| formula | symmetry | case | theory | result |
|---|---|---|---|---|
| Ta₂Pt | I4/mcm, tetragonal | - | SOGGA | cell volume per atom 17.2 Å^3/atom |
| CsScS2 | P63/mmc | - | optB88-vdW | computed minimum direct band gap 2.413 eV |
| rock salt yttrium monoselenide | Fm3̄m, cubic | uniaxial strain ∥ [001]: +1.6%, transverse dimensions constant | M06-SX | electronic density of states near the Fermi level (within about 0.2 eV) 0.404 states/eV per atom; mean carrier speed at the Fermi energy 10.44 10⁵ m/s; strain energy 3.321 meV/atom; stress along the uniaxial loading direction (positive for tension) 3.013 GPa |
| BaMg₂LaFe | P4/mmm, tetragonal | biaxial ε∥ = +2%, (001) plane | LAK | electronic density of states near the Fermi level (within about 0.2 eV) 0.806 states/eV per atom |
| WCo₃ | R3̄m, rhombohedral | - | MACE-MPA-0 (machine-learned potential) | formation energy per atom -0.08 eV per atom |
| PtWS₄ | C2/m, monoclinic | - | r2SCAN+rVV10 | formation energy per atom -0.45 eV per atom |
| TiPt₂Al | P4/mmm, tetragonal | - | optB88-vdW | electronic density of states near the Fermi level (within about 0.2 eV) 0.755 states/eV per atom; mean carrier speed at the Fermi energy 3.392 10⁵ m/s |
| Hg₃CdS₂Se₂ | Cmm2, orthorhombic | - | r²SCAN | cell volume per atom 27.7 Å^3/atom |